Simulation summary

NiCoSi4 (R-3m), (11-20) surface, 3.8 Å film
functional: DFT (PBE)
remark: doubtful
near-Fermi-level density of states (DOS, window half-width ≈ 0.2 eV): 0.506 states/eV per atom

Mo3 Re1 S5 Se3 (Pm)
functional: GFN1-xTB (tight binding)
remark: doubtful: it relaxed to a cell whose proportions differ from the given one's by over 8%
near-Fermi-level density of states (DOS, window half-width ≈ 0.4 eV): 0.275 states/eV per atom

wurtzite CdTe, (10-10) surface plane, film thickness 4.0 Å
functional: r2SCAN meta-GGA
surface formation energy: 0.22 J/m2

MgZn2O3 (Imm2), (010) surface, 14.7 Å film
functional: HSE06 hybrid DFT
electron affinity: 3.92 eV

c-BN, (110) surface plane, film thickness 7.6 Å
functional: HSE06@PBE
electron affinity: 3.55 eV
lab value: BN (cubic, F-43m): electron affinity = -0.3 eV

2H-WSSe
functional: PBE+D3(BJ)
mean atomic volume: 18.5 A^3/atom

Cl3 H1 Rb4 (P4/mmm)
functional: DFT (PBEsol)
a-axis lattice constant: 4.573 Å
c-axis length: 12.84 Å
D_calc: 2.778 g/cc
mean nearest-neighbour (NN) spacing: 3.157 Å
smallest interatomic separation: 3.088 Å

Ge1 Si1 Sn2 (P-4m2), +0.5% biaxial strain in the (001) plane
functional: DFT (PBEsol)
a-axis lattice constant: 4.306 Å
c-axis length: 6.012 Å

Ni2MnGa intermetallic (I4/mmm), (100) surface plane, film thickness 7.5 Å
functional: DFT (PBE)
remark: doubtful: it includes the strain energy of another functional's geometry
surface formation energy: 1.75 J/m2

wurtzite CdS
functional: revPBE+D3
remark: doubtful: it includes the strain energy of another functional's geometry
formation energy: -0.75 eV per atom
lab value: formation enthalpy = -161.9 kJ/mol (greenockite, 298.15 K)

indium nitride InN, (11-20) surface plane, film thickness 9.0 Å
functional: DFT (PBE)
mean nearest-neighbour (NN) spacing: 2.135 Å
slab thickness between the outermost nuclei: 7.238 Å
smallest interatomic separation: 2.079 Å

Na6 O1 S5 (P31m)
functional: DFT (PBEsol)
remark: doubtful
orientationally averaged electronic relative permittivity εr,∞: 3.701
long-wavelength refractive index n∞ averaged over polarisation directions: 1.924

TiSnS4 (Imma), (110) surface, 7.6 Å film
functional: DFT-LDA
remark: doubtful: the cells may differ in a second way, such as a distortion that only some of them made, so their differences needn't come from the stated change
electron affinity: 5.58 eV

CoNi2Si6 (P-3m1)
functional: DFT (PBEsol)
a-axis lattice constant: 3.765 Å
c-axis length: 9.329 Å
D_calc: 5.000 g/cc
mean nearest-neighbour (NN) spacing: 2.292 Å
smallest interatomic separation: 2.268 Å

Ge2 Si1 Sn1 (I-42d), (110) surface plane, slab thickness 4.1 Å, H-passivated
functional: HSE06@PBE
calculated band gap: 2.54 eV

chalcopyrite ZnSnSb2, sulfur-on-antimony substitution (S_{Sb}), 1/16 substitution
functional: optB88-vdW
remark: doubtful: it includes the strain energy of another functional's geometry
substitution energy: -0.64 eV

Ge1 Se6 Sn2, free-standing 2D crystal
functional: DFT (PBE)
IP: 5.86 eV

RuOCl2, Fe substituting for Ru in a sheet, under -1% of biaxial strain in its plane, 11.1% Fe
functional: DFT (PBE)
remark: doubtful: the k-mesh, or the interpolation on it, may be too coarse
electron work function: 5.94 eV

Ge1 Si9 (Cm), gallium-on-silicon substitution (Ga_{Si}) (site 8 of 9), 1/27 substitution
functional: r2SCAN meta-GGA
a-axis lattice constant: 12.85 Å
b lattice parameter: 3.861 Å
c-axis length: 9.472 Å
average distance from the dopant site to its 4 nearest neighbors: 2.392 Å
change in cell volume per atom: 0.438 %

AgCu2Al3O6 (C2/m), (100) surface, 12.9 Å film
functional: DFT (PBEsol)
electron affinity: 5.09 eV

zirconium tin selenide ZrSnSe4 (P2/m), bismuth-on-tin substitution (Bi_{Sn}), 1/4 substitution
functional: vdW-DF-C09
remark: doubtful
near-Fermi-level density of states (DOS, window half-width ≈ 0.4 eV): 0.265 states/eV per atom

MnFeCo2 intermetallic (P4mm), (110) surface plane, film thickness 3.4 Å
functional: DFT-LDA
near-Fermi-level density of states (DOS, window half-width ≈ 0.2 eV): 1.456 states/eV per atom
DOS spin polarization near EF: -50.24 %
largest on-site spin moment: 3.480 μ_B

Ge1 Mo2 Si1, (100) slab, thickness ~10 Å, W replacing the outermost Mo atoms
functional: DFT (PBEsol)
calculated band gap: 0.00 eV

La2ThIr3Cd3 (Amm2)
functional: r2SCAN meta-GGA
average distance from La to its 11 nearest neighbors: 3.261 Å